First-principles data

| crystal | space group | case | theory | remark | ⟨v_F⟩ [×10⁵ m/s] |
|---|---|---|---|---|---|
| Co1 Hf2 P1 | P21/m | r2SCAN structure, axes b < a < c | PBEsol | - | 3.48 |
| Li2Tl | Cmcm | r2SCAN structure, axes a < c < b | PBEsol | - | 9.06 |
| Ge1 Rh2 | Pnma | r2SCAN structure, axes b < a < c | PBEsol | - | 2.53 |
| Chevrel-phase SnMo6Se8 | - | r2SCAN structure | LAK | - | 1.88 |
| Mg2 Rh1 | I4/mmm | r2SCAN structure | HSE06 | - | 9.74 |
| Lu1 Ni1 Pb1 | P-62m | r2SCAN structure | LAK | - | 5.23 |
| Lu6 Mo1 Sb2 | P-62m | r2SCAN structure | LAK | without dispersion, so weakly bound layers or chains may lie too far apart | 2.66 |
| Bi1 Pd1 Te1 | P213 | r2SCAN structure | PBEsol | without dispersion, so weakly bound layers or chains may lie too far apart | 5.27 |
| α-BaAl2Ge2 | - | r2SCAN structure, axes b < a < c | HSE06 | its Fermi surface is small, so slight doping could change this greatly | 3.36 |
| Co3 Ga16 Y4 | P4/mmm | r2SCAN structure | LAK | - | 6.08 |
| Ba2 Bi1 Sb2 | Immm | r2SCAN structure, axes a < b < c | r2SCAN + SOC | without dispersion, so weakly bound layers or chains may lie too far apart | 7.39 |
| Rh3Se8 | R-3 | r2SCAN structure | r2SCAN + SOC | - | 4.11 |